Computed values

DFT-PBEsol gives CsCl-type RbCl a unit-cell edge length a of 3.888 Å, a ρ_calc of 3.417 g/cm³, a mean NN distance of 3.367 Å and a mean interatomic distance between rubidium and its 8 nearest neighbouring atoms of 3.367 Å. When RbCl (cubic, Fm-3m) is measured, the density is 2.76 g/cm³ (298 K).
DFT-PBEsol predicts that a Ti-on-vanadium substitution (Ti_{V}) in vanadium molybdenum nitride (VMo3N4) [P-3m1] (1 out of 4) has a unit-cell edge length a of 2.816 Å, a c-axis length of 11.09 Å, an average distance from the dopant site to its 6 nearest neighbors of 2.116 Å and a change in average atomic volume of 0.574 %.
DFT-PBE predicts that a Zn-on-Ga substitution (Zn_{Ga}) in Pt-Ga compound PtGa2 [I4/mmm] (6.25% Zn doping, -0.8% biaxial strain in the (001) plane) has a unit-cell edge length a of 4.215 Å, a c-axis length of 6.072 Å, an average distance from the dopant site to its 4 nearest neighbors of 2.627 Å and a change in average atomic volume of -0.216 %.
DFT-PBE gives a S-on-P substitution (S_{P}) (next to 6 Mn and 3 Ni) in manganese nickel phosphide (MnNiP) [P-62m] (1 out of 9) a unit-cell edge length a of 5.864 Å, a c-axis length of 3.474 Å, an average distance from the dopant site to its 9 nearest neighbors of 2.435 Å and a change in average atomic volume of 0.702 %.
PBE+D3(BJ) gives InSb3SeTe5 [Pm] a unit-cell edge length a of 7.276 Å, a length of lattice vector b of 4.228 Å, a c-axis length of 10.01 Å, a ρ_calc of 6.621 g/cm³, a mean NN distance of 2.954 Å and a β (conventional cell) of 102.9 °.
DFT-PBEsol gives InAlN2 [P3m1] a unit-cell edge length a of 3.318 Å and a c-axis length of 16.25 Å.
DFT-PBE predicts that In2PAs [R3m] has a unit-cell edge length a of 4.292 Å and a c-axis length of 21.06 Å.
DFT-PBEsol gives CoSe [P-3m1] a unit-cell edge length a of 3.549 Å and a c-axis length of 5.107 Å.